Computed values

| Compound | System | Theory | Remark | Result |
|---|---|---|---|---|
| dissociation of adsorbed Al(hfac)(CH₃) into adsorbed Al(CH₃) and adsorbed hfac on Rh(100) | hfac: hexafluoroacetylacetonate | harmonic transition-state theory on rev-vdW-DF2 | this method missed its lab check on barriers | log10 of the forward rate constant in s⁻¹ (200 °C) 2.0; log10 of the forward rate constant in s⁻¹ (300 °C) 4.0; log10 of the forward rate constant in s⁻¹ (400 °C) 5.4; log10 of the backward rate constant in s⁻¹ (300 °C, per site at unit coverages) 8.4 |
| HCOOH* → CHOH* + O* on Ir(211) precovered with 1.6 hfac nm⁻² | 1.82 nm² cell, hfac: hexafluoroacetylacetonate | harmonic transition-state theory on rev-vdW-DF2 | this method missed its lab check on clean surfaces' barriers | log10 of the forward rate constant in s⁻¹ (200 °C) 1.9; log10 of the forward rate constant in s⁻¹ (300 °C) 3.7; log10 of the forward rate constant in s⁻¹ (400 °C) 5.0; log10 of the backward rate constant in s⁻¹ (300 °C, per site at unit coverages) 2.9 |
| the reaction MoO2Cl2* → MoO2Cl* + Cl* on Mo(110) precovered with 14.3 Al per nm² | 1.12 nm² cell | harmonic transition-state theory on rev-vdW-DF2 | this method missed its lab check on clean surfaces' barriers; it may split as it lands; may be too fast, as any rise to the separated fragments isn't counted | log10 of the forward rate constant in s⁻¹ (200 °C) 10.5; log10 of the forward rate constant in s⁻¹ (300 °C) 10.9; log10 of the forward rate constant in s⁻¹ (400 °C) 11.2 |
| reaction Ru(Me-amd)2(CO)2* → Ru(Me-amd)2(CO)* + CO* on Ru(0001) precovered with 23.9 B per nm² | 1.59 nm² cell, Me-amd: N,N'-dimethylacetamidinate | harmonic transition-state theory on optB88-vdW//rev-vdW-DF2 | the same calculation in rev-vdW-DF2 missed its lab check on clean surfaces' barriers; the surface itself rearranges; the barrier may be too high, as the path starts above the reactants' lowest state; the search may have missed a lower arrangement of the layer; may be too fast, as any rise to the separated fragments isn't counted | log10 of the forward rate constant in s⁻¹ (200 °C) -17.4; log10 of the forward rate constant in s⁻¹ (300 °C) -12.2; log10 of the forward rate constant in s⁻¹ (400 °C) -8.5 |